First-principles data

We ran vdW-DF2 on hexafluorobutadiene adsorbed on bare Ru(0001) (adsorbed as the whole molecule, 0.99 per square nanometre) and found that its d_min(C_ads-Ru_surf) is 2.13 Å.